Zr6CN (P-31c), neutral N interstitial, 32-atom cell / WC / DOS within ~0.4 eV of E_F: 0.891 states/eV per atom
Co3Fe6NiPt2 (P4mm), Ir substituting for Co (14-fold site), doped with 8.33% iridium / PBEsol / DOS within ~0.4 eV of E_F: 0.931 states/eV per atom / spin polarisation near the Fermi level: -52.26 % / cell spin magnetic moment: 90.64 Bohr magnetons / max. atomic spin moment m_s: 2.955 Bohr magnetons
MnPt3Si4Y2 (P-4m2), Mo substituting for Mn, 1 of 4 replaced / HSE06 / DOS within ~0.4 eV of E_F: 0.302 states/eV per atom / spin polarisation near the Fermi level: 2.12 % / cell spin magnetic moment: 11.09 Bohr magnetons / max. atomic spin moment m_s: 4.077 Bohr magnetons
PtTe4Ti (P-3m1), Bi substituting for Pt, 1 of 4 replaced / LDA / DOS within ~0.4 eV of E_F: 0.573 states/eV per atom
Ti3NiGe2Si2 (Pm) / PBEsol / DOS within ~0.4 eV of E_F: 0.598 states/eV per atom
Cu4LaO8Y (I-4) / PBEsol / DOS within ~0.4 eV of E_F: 0.401 states/eV per atom / spin polarisation near the Fermi level: 16.58 % / max. atomic spin moment m_s: 0.221 Bohr magnetons / ΔE_mix vs. I41/a LaCu2O4 and I41/a YCu2O4: 2.905 meV/atom
B4Ti3 (Immm), Br substituting for B (3-fold site), doped with 12.5% bromine / r2SCAN / DOS within ~0.4 eV of E_F: 0.296 states/eV per atom
LaNi4Si (Cmmm), neutral missing Si atom, cell size N_atoms = 36 / HSE06 / DOS within ~0.4 eV of E_F: 0.366 states/eV per atom
Fe8NiY3 (R-3m), neutral Ni antisite on the Fe site (7-fold site), cell size N_atoms = 36 / r2SCAN / DOS within ~0.4 eV of E_F: 0.682 states/eV per atom / spin polarisation near the Fermi level: -47.15 % / cell spin magnetic moment: 53.95 Bohr magnetons / max. atomic spin moment m_s: 2.791 Bohr magnetons
GeY2 (P31m), neutral missing Ge atom (site 2 of 2), cell size N_atoms = 27 / HSE06 / DOS within ~0.4 eV of E_F: 0.912 states/eV per atom
Fe2Ga3Ir4Pd2Ti4Zn (Fmm2) / v2-sregTM / DOS within ~0.4 eV of E_F: 0.348 states/eV per atom / spin polarisation near the Fermi level: 17.61 % / max. atomic spin moment m_s: 0.838 Bohr magnetons
Ti8Ta2C5 (P-1), neutral Ti vacancy (site 2 of 4), 30-atom cell / vdW-DF2 / DOS within ~0.4 eV of E_F: 0.713 states/eV per atom
LaMg2Ni9 (R-3m) / HSE06 / DOS within ~0.4 eV of E_F: 0.274 states/eV per atom / spin polarisation near the Fermi level: -10.05 % / max. atomic spin moment m_s: 0.696 Bohr magnetons
AgAl7Ca2 (P-4m2), Cu substituting for Ag, 1 of 4 replaced / SOGGA / DOS within ~0.4 eV of E_F: 0.275 states/eV per atom
S4V5 (I4/m) / r2SCAN+SOC / DOS within ~0.4 eV of E_F: 0.595 states/eV per atom
C5Mo4SiW2 (P3m1), neutral Si antisite on the Mo site (site 2 of 4), cell size N_atoms = 48 / r2SCAN+SOC / DOS within ~0.4 eV of E_F: 0.337 states/eV per atom